Simulation summary

According to r2SCAN+rVV10, Zr in place of Al at the 180° domain wall on (10-10) in wurtzite AlN (the zigzag inversion boundary IDB*, charge +1, one defect per 185 Å² of wall) has a min. Zr bond length (most stable DW site) of 2.03 Å, a Bader charge of Zr at its most stable site at the domain wall of 2.32 e, a shortest bond length of Zr in the energetically favored domain of 2.04 Å and a Bader charge on Zr in the energetically favoured domain of 2.30 e.